{"formula": "Ga₈P₃As₂Sb₃", "sg": "P3m1", "case": "Sb_P[0] (site 3 of 3), 48-atom cell", "xc": "r2SCAN", "mean outward shift of the defect site's first shell of neighbours [Å]": 0.194, "largest shift of a host atom [Å]": 0.204}
{"formula": "GaHg₂AgSe₄", "sg": "I-42m", "xc": "PBEsol", "shear modulus (Hill average) [GPa]": 16.29, "Young's modulus (Hill average) [GPa]": 44.52, "elastic constant C11 [GPa]": 69.40, "elastic constant C12 [GPa]": 49.67, "elastic constant C13 [GPa]": 49.15, "elastic constant C33 [GPa]": 65.96}
{"formula": "TiMnO4", "sg": "P21/c", "case": "neutral O vacancy (next to 2 Mn and 1 Ti), 36-atom cell", "xc": "r2SCAN", "mean outward shift of the defect site's first shell of neighbours [Å]": 0.118, "largest shift of a host atom [Å]": 0.297}
{"formula": "K2TiNbO6", "sg": "P4mm", "case": "neutral K vacancy (site 1 of 2), 30-atom cell", "xc": "r2SCAN", "density of states within about 0.4 eV of the Fermi level [states/eV per atom]": 0.339, "spin polarisation near the Fermi level [%]": -78.19, "net spin moment of the cell [μB]": 3.989, "largest spin moment on one atom [μB]": 0.548}
{"formula": "Pd₂AsTe (100) surface", "sg": "P2₁/c", "case": "8.1 Å film", "xc": "HSE06", "remark": "doubtful: it includes the strain energy of another functional's geometry", "surface energy [J/m²]": 0.26}
{"formula": "SnAu (100) surface", "sg": "Pnma", "case": "4.3 Å film", "xc": "r2SCAN", "surface energy [J/m²]": 0.59}
{"formula": "CuPtLa₂Mg₄", "sg": "Amm2", "case": "La_Mg[0] (next to 2 Cu, 5 La, 4 Mg and 1 Pt), 32-atom cell, from the pure elements", "xc": "PET-MAD-S 1.6 (machine-learned potential)", "formation energy [eV]": 0.75}
{"formula": "ZnCuLuAs₂", "sg": "P3m1", "xc": "PBEsol", "computed band gap [eV]": 0.00}
{"formula": "Sn₄MnTe₅ (110) surface", "sg": "I4", "case": "6.9 Å film", "xc": "PBEsol+DMFT", "remark": "not the ground state", "largest lasting moment of a d shell in the paramagnet [μB]": 4.796, "largest instantaneous moment of a d shell [μB]": 4.818}
{"formula": "Nb4SbSe8", "sg": "F-43m", "case": "(001) surface, 5.3 Å film", "xc": "r2SCAN", "work function [eV]": 4.98}
{"formula": "Sn₃VS₆Se₂", "sg": "Cm", "case": "v_Sn[0] (next to 4 S and 2 Se), 24-atom cell, from the pure elements", "xc": "HSE06", "remark": "doubtful: it includes the strain energy of another functional's geometry", "formation energy [eV]": 3.97}
{"formula": "Sn2Ge3S2Se3", "sg": "Cm", "xc": "HSE06", "computed widest gap near the Fermi level [eV]": 0.364, "computed gap between filled and empty levels [eV]": 0.364}
{"formula": "Y₄SiSb₂", "sg": "I-42d", "case": "Bi_Sb, 1 in 8", "xc": "r2SCAN+rVV10", "density of states within about 0.4 eV of the Fermi level [states/eV per atom]": 0.761}
{"formula": "Sn₂RhCo₃Sc₂", "sg": "Fmmm", "xc": "HSE06", "magnetic moment [μB per atom]": 0.28}
{"formula": "YNiP2", "sg": "I-4m2", "case": "As substituting for P, 1 in 18", "xc": "HSE06", "density of states within about 0.4 eV of the Fermi level [states/eV per atom]": 0.253}
{"formula": "Pt₃Fe", "sg": "P4/mmm", "case": "Mn_Fe, 1 in 8", "xc": "r2SCAN", "substitution energy [eV]": -0.89}
{"formula": "BaVN3", "sg": "Cmcm", "case": "(100) surface, 8.5 Å film", "xc": "MS0", "remark": "doubtful: it includes the strain energy of another functional's geometry", "surface energy [J/m²]": 1.22}
{"formula": "AgSb₃", "sg": "R-3m", "case": "Nᵢ[0], 52-atom cell, Sb-rich", "xc": "r2SCAN+SOC", "remark": "doubtful: it includes the strain energy of another functional's geometry", "formation energy [eV]": 1.94}
{"formula": "GaFeCsF₆ (11-20) surface", "sg": "P312", "case": "5.4 Å film", "xc": "HISS", "ionization energy [eV]": 6.44}
{"formula": "alpha-quartz GeO2", "sg": "P3121", "case": "Li substituting for Ge, 1 in 9", "xc": "r2SCAN+rVV10", "substitution energy [eV]": 6.83}
{"formula": "AgCuPd₆Fe₂", "sg": "Cm", "xc": "PET-OMat-S (machine-learned potential)", "volume [Å³ per atom]": 14.7}
{"formula": "CsKHf2Te4", "sg": "Pm", "xc": "TPSS", "computed band gap [eV]": 0.00}
{"formula": "Y6Sb5Se", "sg": "C2/m", "case": "(010) surface, 12.8 Å film", "xc": "HSE03", "remark": "doubtful: it includes the strain energy of another functional's geometry", "surface energy [J/m²]": 1.14}
{"formula": "AuCs₃O", "sg": "P6₃/mmc", "xc": "HSE06", "computed band gap [eV]": 2.43}